At the rev-vdW-DF2 level, NbWMoSe6 [Cm] shows a density of states within about 0.2 eV of the Fermi energy of 0.421 states/eV per atom.
At the optB88-vdW level, the Mo₂NbW(100) surface [Immm] (11.1 Å thick layer) shows a density of states within about 0.2 eV of the Fermi energy of 0.916 states/eV per atom.
At the PBEsol level, MoPd₄W [P4/mmm] shows a density of states within about 0.2 eV of the Fermi energy of 0.810 states/eV per atom, an isotropic shear modulus μ (Hill approximation) of 105.3 GPa, an isotropic Young's modulus in the Voigt–Reuss–Hill (VRH) scheme of 275.2 GPa, an elastic stiffness constant C11 of 426.5 GPa, an elastic stiffness constant C12 of 115.5 GPa and an elastic stiffness constant C13 of 176.2 GPa.
At the HSE06 level, the AsP₂Ta₃(112̄0) surface [P6̄m2] (8.3 Å thick layer) shows a density of states within about 0.2 eV of the Fermi energy of 0.238 states/eV per atom.
According to PBEsol, the RhSnY₂(100) surface [P2₁/m] (17.4 Å thick layer) has a density of states within about 0.2 eV of the Fermi energy of 0.694 states/eV per atom.
At the OFR2 level, NiZnAs [P4/nmm] shows a density of states within about 0.2 eV of the Fermi energy of 0.447 states/eV per atom.
According to PBEsol, BaIrRhCu [R3m] has a density of states within about 0.2 eV of the Fermi energy of 0.936 states/eV per atom, an average Fermi velocity of 2.553 10⁵ m/s, a spin polarisation near the Fermi level of -25.71 %, an isotropic shear modulus μ (Hill approximation) of 34.72 GPa, an isotropic Young's modulus in the Voigt–Reuss–Hill (VRH) scheme of 92.28 GPa and an elastic stiffness constant C11 of 242.5 GPa.
According to vdW-DF2, the Ta₅TiW₆(001) surface [Immm] (13.6 Å thick layer) has a density of states within about 0.2 eV of the Fermi energy of 0.949 states/eV per atom.
According to WC, the Ga₂SrYZn₂(112̄0) surface [P3̄m1] (8.9 Å thick layer) has a density of states within about 0.2 eV of the Fermi energy of 0.696 states/eV per atom.
At the HSE06 level, the (11-20) surface of Ta2WN3 [P-6m2] (7.3 Å film) shows a density of states within about 0.2 eV of the Fermi energy of 0.259 states/eV per atom.
At the PBEsol level, the (10-10) surface of Ba2Ag [P-3m1] (4.1 Å film) shows a density of states within about 0.2 eV of the Fermi energy of 1.993 states/eV per atom.
At the r2SCAN+SOC level, Au₆Mg₂Pd [C2/m] shows a density of states within about 0.2 eV of the Fermi energy of 0.280 states/eV per atom.
At the PBEsol+SOC level, the (100) surface of NpOs2Si2 [I4/mmm] (6.2 Å film) shows a density of states within about 0.2 eV of the Fermi energy of 1.769 states/eV per atom, a largest on-site spin moment of 3.302 μ_B and a largest orbital moment magnitude on any atom of 3.308 μ_B.
According to PBEsol, a (100) thin film of CaRuSn (~9 Å thick, indexed on the ordered crystal's axes, outermost Ca replaced by Cd) (remark: doubtful: a label or description may not fit the structure that was computed) has a density of states within about 0.2 eV of the Fermi energy of 0.873 states/eV per atom.
According to MGGAC, MoNb₂W [F4̄3m] has a density of states within about 0.2 eV of the Fermi energy of 0.646 states/eV per atom and an average Fermi velocity of 7.349 10⁵ m/s.
According to HSE06, the Co₃MoW₂(110) surface [Pmm2] (6.4 Å thick layer) has a density of states within about 0.2 eV of the Fermi energy of 0.614 states/eV per atom.